Simulation summary

Q: What does r²SCAN give for NiAsF (P21)?
A: The stiffness matrix element C44 is 62.4 GPa, the stiffness matrix element C55 is 34.1 GPa, the stiffness matrix element C66 is 52.7 GPa, the stiffness matrix element C15 is -0.1 GPa, the stiffness matrix element C25 is -3.8 GPa and the stiffness matrix element C35 is -1.6 GPa.

Task: estimate the r²SCAN result for TiV12Mo6 (P-1).
Answer: n(Ti 3d) per atom summed over filled states 2.9, barycentre of the filled part of the Ti 3d band referenced to the Fermi energy -1.43 eV, n(V 3d) per atom summed over filled states 3.9, barycentre of the filled part of the V 3d band referenced to the Fermi energy -1.43 eV, n(Mo 4d) per atom summed over filled states 5.4 and barycentre of the filled part of the Mo 4d band referenced to the Fermi energy -2.25 eV

Q: What does r²SCAN give for LaRh2Al3 (P6/mmm)?
A: The intraband plasma frequency is 4.31 eV, the root mean square (RMS) electron velocity on the Fermi surface is 4.86 ×10⁵ m/s, the figure of merit ρ0λ is 14.7 ×10⁻¹⁶ Ω m², the lowest plasma frequency ωp is 3.40 eV, the maximum Drude plasma frequency is 5.72 eV and the resistivity–mean free path product along the best axis is 9.76 ×10⁻¹⁶ Ω m².

Task: estimate the r²SCAN result for Mg4Pt7Ge6 (Im-3m).
Answer: orbital-resolved DOS at EF for Pt 5d (eV⁻¹ per Pt atom) 0.22, orbital-resolved DOS at EF for Ge 4s (eV⁻¹ per Ge atom) 0.093 and orbital-resolved DOS at EF for Ge 4p (eV⁻¹ per Ge atom) 0.24

Q: What does r²SCAN give for Pr3Zn11 (Immm)?
A: The mean net atomic charge of Pr from Bader analysis is 1.40 e and the mean net atomic charge of Zn from Bader analysis is -0.38 e.

Q: What does r²SCAN give for MnAuZn2 (I4/mmm)?
A: The V/N is 14.9 Å3/atom.

Q: What does r²SCAN give for Y3Ge (P42/n)?
A: The n(Y 4d) per atom summed over filled states is 2.0, the barycentre of the filled part of the Y 4d band referenced to the Fermi energy is -1.37 eV, the n(Ge 4s) per atom summed over filled states is 1.4, the barycentre of the filled part of the Ge 4s band referenced to the Fermi energy is -8.41 eV, the n(Ge 4p) per atom summed over filled states is 3.3 and the barycentre of the filled part of the Ge 4p band referenced to the Fermi energy is -2.24 eV.

Q: What does r²SCAN+U+rVV10 give for KCdCrCl6 (P-31c)?
A: The EFG Vzz (K) is -0.88 ×10²¹ V/m², the potassium electric field gradient (EFG) asymmetry parameter is 0.00, the K NQCC (absolute value) is 1.28 MHz, the highest ν_NQR(K) is 0.642 MHz, the EFG Vzz (Cd) is 2.50 ×10²¹ V/m² and the cadmium electric field gradient (EFG) asymmetry parameter is 0.00.

Q: What does r²SCAN+rVV10 give for Ca2SbS (R-3m)?
A: The EFG Vzz (Ca) is -0.74 ×10²¹ V/m², the calcium electric field gradient (EFG) asymmetry parameter is 0.00, the Ca NQCC (absolute value) is 0.734 MHz, the highest ν_NQR(Ca) is 0.157 MHz, the EFG Vzz (Sb) is -29.7 ×10²¹ V/m² and the antimony electric field gradient (EFG) asymmetry parameter is 0.00.

Task: estimate the r²SCAN result for aluminum fluoride (Cmmm).
Answer: NN Al–F separation 1.79 angstrom

Q: What does r²SCAN give for ordered Hf0.8Ti0.2N (I4/m)?
A: The intraband plasma frequency is 7.17 eV, the root mean square (RMS) electron velocity on the Fermi surface is 8.65 ×10⁵ m/s, the figure of merit ρ0λ is 8.73 ×10⁻¹⁶ Ω m², the lowest plasma frequency ωp is 6.50 eV, the maximum Drude plasma frequency is 8.35 eV and the resistivity–mean free path product along the best axis is 6.54 ×10⁻¹⁶ Ω m².

Task: estimate the r²SCAN result for Y2Cd3Pb3 (Pmmm).
Answer: heat of formation -0.39 eV/atom

Q: What does r²SCAN give for MgRh2Si (Fm-3m)?
A: The NN Mg–Rh separation is 2.58 angstrom and the NN Rh–Si separation is 2.58 angstrom.

Task: estimate the r²SCAN result for Hg2GeS4 (I-4).
Answer: NN Ge–S separation 2.23 angstrom and NN Hg–S separation 2.57 angstrom

Q: What does HSE06 give for K2O2 (Cmce)?
A: The computed energy gap is 4.12 eV.

Task: estimate the r²SCAN+rVV10 result for C14H8Mn2MoN12 (P-1).
Answer: heat of formation 0.05 eV/atom